Computed values

At the r²SCAN level, GeMo₂N₄ (#39) shows a largest atomic moment of 0.94 μB, a magnetisation of 0.00 T, a size of the spin polarisation at Fermi level of 0.00 % and a lead of parallel spins over the best other order of -168.8 meV per magnetic atom. At the r²SCAN level, CoPdSi (#189) shows a volume of 12.7 Å³ per atom. According to r²SCAN+rVV10, MgB₂C₂ (#60) has a density of 2.46 g/cm³, an energy above competing phases of 22 meV/atom and a cohesive energy of 6.17 eV/atom. According to HSE, Tl₂Se₂O₇ (#1) has a calculated band gap of 4.38 eV. At the r²SCAN+rVV10 level, HgBe₄Se₅ (#33) shows a net magnetic moment of 0.00 μB per atom. At the r²SCAN level, Ga₄O₃ (#1) shows a net magnetic moment of 0.00 μB per atom. According to PBEsol+DMFT at 600 K with a fixed double counting, ScCo₂Sn (#123) (double counting: fixed, bands: pbesol, kelvin: 600) has a magnetic ions' share of the states at the poorer edge of the gap by DMFT, taken as 0 if there is no gap or a wide band sets it of 0.00 %. At the r²SCAN+rVV10 level, ZnIr₂S₅ (#12) shows a formation energy of -0.53 eV per atom.